Si2H6 adsorbed on Ru/Si-terminated CsCl-type RuSi(110) precovered with 13.4 O per nm², 0.97 nm² cell
functional: rev-vdW-DF2
remark: the surface itself rearranges; it may split as it lands; the layer has a lower arrangement that the search missed; may include a further rebuilding of the surface
q_Bader(ads): 0.03 e
ΔΦ_ads: 0.00 eV
harmonic ν_max of the adsorbate: 2174 cm-1

GaP (F-43m), Cu interstitial at the Ga-core Lomer dislocation, Burgers vector 1/2⟨110⟩, line along ⟨110⟩, glide plane (001), core structure: 5/7 ring, one defect per 15.4 Å of line
functional: HSE06 on r2SCAN geometries
remark: the same calculation in r2SCAN missed its lab check in Si; may be much too strong, as the cell's other dislocations add to the shear; includes the potential of a charged line, which depends on the cell; the crystal between the cell's cores is strongly sheared
Eb to the dislocation (Eb > 0 attractive), EF − E_VBM = 0.5 eV: 1.00 eV
Eb to the dislocation (Eb > 0 attractive), EF − E_VBM = 1.59 eV: 1.00 eV

MoN (Pnma), Zn migration by the interstitial mechanism, axes b < c < a
functional: r²SCAN
Bader charge on Zn in the most stable configuration: 0.64 e
Zn magnetic moment in the lowest-energy configuration: 0 μB
ground-state relaxation volume: 16.0 Å³
shortest Zn-N distance in the lowest-energy state: 1.86 Å
shortest Zn-Mo distance in the lowest-energy state: 2.38 Å

monoclinic (P21/c) HfO2 with Lu on 6.25% of the cation sites and compensating vacancies on 1.56% of the O sites, clamped to the polar phase's (111) plane at 0% biaxial strain, in its own lowest orientation, one quasi-random Hf30Lu2O63 cell
functional: r²SCAN
remark: not checked against measurements; the monoclinic phase is strongly distorted
mean strain-clamped static permittivity, electronic plus ionic: 25.4
strain-clamped static permittivity along the film normal, long axis at ~55° and twofold axis at ~55° to the normal, normal within its acute angle: 21.8
direction-averaged optical permittivity: 4.48
smallest eigenvalue of the static εr tensor at zero strain change: 15.6
intermediate principal value of the clamped static dielectric tensor: 22.8
highest principal static relative permittivity at constant strain: 37.7

non-crystalline In–Ga–Zn oxide with [In]:[Ga]:[Zn] = 2:1:3, O atom (bonded to 1 In and 3 Zn; to 1 In and 4 Zn without the defect; 3.96 Å from the defect) at an O vacancy (charge +2; the missing O was bonded to 1 Ga and 3 Zn; nearest metals Zn at 2.2 Å, Ga at 2.2 Å, Zn at 2.2 Å, Zn at 2.6 Å and Ga at 3.2 Å)
functional: r²SCAN
remark: such values missed their lab check; a learned potential made the glass; includes a lasting rearrangement of the glass
NQCC C_Q for ¹⁷O: 1.96 MHz
quadrupolar asymmetry parameter ηQ: 0.15

amorphous Ga-Zn oxide (Ga:Zn = 1:2), O atom (bonded to 1 Ga and 2 Zn at 1.84 to 1.94 Å) (the lower in coupling of 2 such), defect-free, quenched sample 5
functional: r2SCAN with semicore states
remark: such values missed their lab check; a learned potential made the glass
NQCC C_Q for ¹⁷O: 5.33 MHz

zircon-type HfSiO4, silicon on the hafnium site complexed with silicon on the hafnium site, charge -1, spin 1/2, about C1 symmetry, nucleus: O with 2 Si at 1.64 to 2.07 Å and 1 Hf at 2.18 Å, 2.07 Å from the atom with the most spin
functional: HSE06
remark: this charge is never the stable one
isotropic hyperfine parameter a for ¹⁷O: -53.2 MHz
¹⁷O dipolar hyperfine coupling T (A∥ = a_iso + 2T): -10.7 MHz
eQV_zz/h at the ¹⁷O nucleus: 3.98 MHz
electric field gradient asymmetry parameter: 0.74
Voronoi spin population of the atom: 0.070 electrons
local s-channel spin population (PAW-sphere projection): 0.006 electrons

gas-phase TS for protolytic formation of SiHCl2OC(CH3)(O) from SiH2Cl2 and CH3C(O)OH with release of H2, via the spin-singlet route
functional: ωB97X-D3(BJ)
bond-breaking Si···H distance: 1.65 Å
MBO(Si–H) for the breaking bond: 0.53
bond-breaking H···O distance: 1.20 Å
MBO(H–O) for the breaking bond: 0.46
incipient Si–O bond distance: 1.78 Å
MBO(Si···O) for the bond being formed: 0.85

extra H atom at an interstitial site near the amorphous La2O3/amorphous HfO2 interface, 3.8 Å inside a-HfO2 from interface 1, coordinated by 1 O (q = +1) or by 2 Hf and 2 La (q = -1)
functional: r²SCAN
remark: one site in one model; its depth differs with its charge; the same calculation in HSE06 missed its lab check
+1/-1 CTL referenced to the VBM of amorphous La2O3: 2.33 eV

CH2C(C)CH2(a) → CH2CC(a) + CH2(a) at the Al-terminated Ni2Al3(10-11) surface
functional: harmonic transition-state theory on rev-vdW-DF2
remark: this method missed its lab check on barriers
log10(k1/s⁻¹), forward step, T = 200 °C: -1.8
log10(k1/s⁻¹), forward step, T = 300 °C: 1.0
log10(k1/s⁻¹), forward step, T = 400 °C: 2.9
common logarithm of the rate constant of the back reaction in s⁻¹ per site, at 300 °C and unit coverages: 2.7

gaseous YCl3(NCMe), name: (acetonitrile)trichloroyttrium
functional: ωB97M-V//ωB97X-D3(BJ)
remark: not checked against measurements
EA (adiabatic, to the rearranged anion): 1.45 eV
vertical detachment energy of the rearranged anion: 3.47 eV

Al2Au (Fm-3m), zinc impurity atoms dissolved, chemical potentials bounded by the elemental phases or spontaneous vacancy formation, competing compounds not considered
functional: RPBE on r2SCAN geometries
remark: the same calculation in r2SCAN missed its lab check
equilibrium activation energy for diffusion by the Al vacancy mechanism, relative to its most stable site (Au-rich limit): 1.73 eV
Al-rich equilibrium activation enthalpy of diffusion via V_Al, with its most stable site as the zero of energy: 2.50 eV

gaseous CoCl2(OMe2), name: dichloro(dimethyl ether)cobalt
functional: binary-encounter-Bethe (BEB) theory on Hartree-Fock orbitals with an ωB97M-V threshold
remark: not checked against measurements; Hartree-Fock's electronic state differs from DFT's, so it's rougher
kiz (Maxwellian, Te = 2 eV): 2.8e-16 m³/s

amorphous oxide of In and Ga in the atomic ratio 1:1, O atom (bonded to 3 Ga; 3.78 Å from the defect) at an O vacancy holding two H (charge +2; as one H on metal and a hydroxyl; the missing O was bonded to 3 In and 1 Ga; nearest metals In at 2.0 Å, In at 2.2 Å, Ga at 2.4 Å, In at 2.8 Å and In at 3.8 Å)
functional: r²SCAN
remark: not checked against measurements; a learned potential made the glass; without the cell's charged background, about 0.2 eV higher per unit of positive charge; with the core hole its sign may differ
O 1s binding energy shift without final-state effects, relative to the O average in the defect-free film: -0.12 eV
initial-state chemical shift of the O 1s XPS binding energy from the same atom's defect-free value: 0.07 eV

Ag (Fm-3m), suspended (111)-oriented film, 1.19 nm in thickness,, 5 atomic layers thick, top surface covered by an ordered chlorine overlayer at 6.9 atoms nm⁻²
functional: RPBE on rescaled r2SCAN geometries
remark: not checked against measurements; the adsorbed atoms are so close that they probably repel and overlap
[E(slab + n Cl) − E(slab) − (n/2) E(Cl2)]/n without ZPE: -0.80 eV

Zr (P63/mmc), Pt migration by the vacancy mechanism, on Zr's site, paired with a vacancy of Zr
functional: PBEsol on r2SCAN geometries
remark: the same calculation in r2SCAN missed its lab check on differences between solutes
activation energy of diffusion with equilibrium vacancies: 3.00 eV
diffusion activation energy at constant vacancy concentration: 0.83 eV

(110) face of zinc-blende ZnS covered with one H2S per outermost zinc atom, with one in three molecules dissociated into SH and H, band of the rock of SH2 bonded to Zn (mixed with the wag of SH2 bonded to Zn; the lower in wavenumber of 2 such; one mode per cell) at the reacting site after the step S-H* + HfCl4 → S-HfCl3* + HCl, computational cell 1.2 nm² in area
functional: rev-vdW-DF2
remark: the product may have lower forms
harmonic frequency: 582 cm-1

aqueous oxidation of the Si-P bond of SiH2(OH)-PH2 (a cluster model of phosphorus-doped silicon) by peracetic acid with HF, stepwise oxidation mechanism, with 3 additional explicit waters, etchant as a preformed complex at 1 M
functional: LC-ωPBE-D3(BJ)/SMD//B3LYP-D4
remark: this method missed its lab check; a lower path may exist
largest free energy barrier at 25 °C measured from the reactants or any preceding minimum: 100.9 kJ/mol
decadic logarithm of the Eyring–Polanyi rate per bond in s⁻¹ at 25 °C with the pre-formed etchant complex at 1 mol dm⁻³: -4.9

B_Si associated with H near the interface between SiO2 and Si(001), model 3, 3.5 Å on the silicon side of interface no. 1
functional: HSE06
remark: one site in one model; this method missed its lab check
a_iso (29Si, atom with the most spin, q = -1): -183.9 MHz

aqueous-phase hydrolysis of the Zn-S linkage by water in the Zn(OH)(H2O)2-SH cluster representing ZnS, hydrolysis pathway, in pure water, 3 extra water molecules treated explicitly
functional: PBE0-D3(BJ)/SMD//B3LYP-D4
remark: this method missed its lab check; includes the metal's uptake of water; the metal may hold too few waters
Gibbs free energy of association of the separated reactants into the reactant complex at 25 °C: -17.9 kJ/mol
free-energy barrier from the separated reactants for Zn–O bond formation and Zn–S bond cleavage at 25 °C: 46.4 kJ/mol
ΔG of the product complex vs. separated reactants (25 °C): 51.8 kJ/mol

non-crystalline In–Ga–Zn oxide with [In]:[Ga]:[Zn] = 3:1:2, metal atom (of those within 4 Å) whose 1s level changes most at interstitial H (charge +1)
functional: HSE06 ΔSCF on r2SCAN geometries
remark: not checked against measurements; a learned potential made the glass; without the cell's charged background, about 0.2 eV higher per unit of positive charge; some sites aren't minima in HSE06; some sites include a lasting rearrangement of the glass
ΔEB(In 3d) relative to the In average in the defect-free film (minimum of 11 In sites): -0.35 eV
In 3d core-level binding energy shift relative to the In average in the defect-free film (maximum over 11 sites where the atom is In): 0.63 eV
ΔEB(In 3d) relative to the In average in the defect-free film (mean of the 5 sites coordinated to 5 O): 0.18 eV

gas-phase dissociation Te(NH2)(NHtBu)⁺ → Te(NHtBu)⁺ + NH2
functional: ωB97M-V//ωB97X-D3(BJ)
remark: not checked against measurements; a ground state's spin is unsure; spin-contaminated; the ion is at best metastable
energy of dissociation at 0 K: 2.51 eV

bulk diffusion of Ti in fcc Cu
functional: r²SCAN
remark: this method missed its lab check
Ti–V pair migration energy (Cu sites): 0.74 eV

pristine (110) facet of rutile-type TiO2, Cl atom (in Cl3Si; bonded to Si, and to Ti of the surface; Cl-Si 2.11 Å, Cl-surface Ti 2.67 Å) of the adsorbed product of the step Si2Cl6 → SiCl3* + SiCl3* (SiCl3 = trichlorosilyl), surface concentration Γ = 0.87 nm⁻²
functional: HSE06 ΔSCF on r2SCAN+rVV10 geometries
remark: not checked against measurements; the product may have lower forms
Cl 2p3/2 binding energy shift relative to Cl bonded to Si in gas-phase Si2Cl6: -0.77 eV

GaAs(100)-(2×2), ending in As-S pairs, recoil ejection of As from the surface, kick along the outward normal to the As atom, which has 2 As-Ga and 1 As-S bonds to the surface and is outermost, 1.28 nm² cell at 0 K
functional: r2SCAN molecular dynamics
remark: not checked against measurements
threshold recoil energy Eth: 6.57 eV
threshold recoil energy normalized to the frozen-atom removal energy: 1.29

Si2Cl6 adsorbed on GaN(0001), with NH2 on three in four of the top Ga atoms and NH3 on the rest, coverage 0.95 per nm², reacted: split into Si2NH2Cl5 (with NH2 from the surface, unbound) and Cl (on Ga), 1 Si-Cl bond opened
functional: r2SCAN+rVV10
remark: not checked against measurements; the slab has an unscreened polarization field; other products may be lower
ΔE_ads, reactive, from the gas phase (exothermic < 0): -1.61 eV

a-InGaZnO4 (6.9 OH/nm²), Sn atom (in C3H10NOSn; bonded to O, C and N, and to 2 O of the surface) of the adsorbed product of the step O-SnMe(NMe2)2* + H2O → O-SnMe(NMe2)(OH)* + HNMe2 (earlier: SnMe(NMe2)3 binds at O-H and loses NMe2 as HNMe2), surface concentration Γ = 0.86 nm⁻²
functional: HSE06 ΔSCF on r2SCAN+rVV10 geometries
remark: its lab check passed, but had no case like this; one small patch, and a learned potential made the glass; the surface is metastable, as it has a lower form; its calibration, in a metal, may not carry over; the product may have lower forms
EB(Sn 3d5/2) (adsorbate-free surface E_vac = 0, calibrated to one experimental line): 491.77 eV

surface reaction Si3H8_ads → SiH3SiHSiH3_ads + H_ads on Ti5Si3(0001), Si/Ti termination
functional: harmonic transition-state theory on RPBE//rev-vdW-DF2
remark: the program warned about an electronic state; it probably has a faster way to split
log10(k1/s⁻¹), forward step, T = 200 °C: 10.2
log10(k1/s⁻¹), forward step, T = 300 °C: 10.7
log10(k1/s⁻¹), forward step, T = 400 °C: 11.1
common logarithm of the rate constant of the back reaction in s⁻¹ per site, at 300 °C and unit coverages: -0.5
log10 of the reactive sticking probability at 300 °C: 0.0

ZrHfO4 (P-1), erbium-on-zirconium substitution, alloy with ordered site occupancies
functional: DD-RSH-CAM
d_min(Er–O), q = +1: 2.17 Å
Er off-site displacement, q = +1: 0.20 Å
d_min(Er–O), q = -1: 2.17 Å
Er off-site displacement, q = -1: 0.04 Å

4H-SiC(0001) with one OH on each top Si atom, reaction O-H* + SiH3(NiPr2) → O-SiH3* + HNiPr2 (first ligand exchange), slab model with a 0.98 nm² lateral cell
functional: RPBE//r2SCAN+rVV10
remark: not checked against measurements; on the hexagonally stacked one of this polytype's two terraces; the by-product is still bonded
ΔE_rxn from the separated reactants to the adsorbed products, prior to desorption: 1.40 eV

the reaction HfCp(NH)Cl3* → HfCpCl3* + NH* on Hf/N-terminated HfN(100)
functional: r2SCAN+rVV10//rev-vdW-DF2
remark: this method puts whole depositions too far uphill
ΔE_rxn (species adsorbed separately): 1.42 eV

CHCHCCHCCH(a) → CHCHCCHCC(a) + H(a) on the Ir(100) facet
functional: harmonic transition-state theory on r2SCAN+rVV10//rev-vdW-DF2
remark: the same calculation in rev-vdW-DF2 missed its lab check on barriers
log10(k1/s⁻¹), forward step, T = 200 °C: 4.7
log10(k1/s⁻¹), forward step, T = 300 °C: 6.2
log10(k1/s⁻¹), forward step, T = 400 °C: 7.3
common logarithm of the rate constant of the back reaction in s⁻¹ per site, at 300 °C and unit coverages: 5.5